| Compound | Space group | Case | Functional | Remark | Lowest of the three principal elastic dipole components, charge +2, Fermi level pinned to the VBM (positive = lattice dilation) [eV] | Intermediate principal component of the defect elastic dipole in charge state +2, Fermi energy at the valence-band maximum, positive for a defect that expands the host [eV] | Largest principal value of the elastic dipole tensor in charge state +2 with the Fermi level at the VBM (positive for lattice expansion) [eV] |
|---|---|---|---|---|---|---|---|
| 4H-SiC | P63mc | N on C's site next to a vacancy of C, in the lowest form on its migration path | HSE | a rival form or path lies close; the pair may not be bound; the supercell may bias an open shell's anisotropy; not checked against measurements | -12.7 | -7.7 | 3.2 |
| bixbyite indium oxide | - | oxygen divacancy (V_{O}–V_{O}), most stable configuration of each charge state | DD-r2SCAN | not checked against measurements | -0.2 | 1.9 | 5.8 |